Computed values

| Crystal | Space group | Functional | Modulus of elasticity in shear [GPa] | Modulus of elasticity [GPa] |
|---|---|---|---|---|
| HfTi₅N₅ | C2/m, #12 | r2SCAN meta-GGA | 142 | 358 |
| NaSrYH₆ | P3, #143 | r2SCAN meta-GGA | 33 | 78 |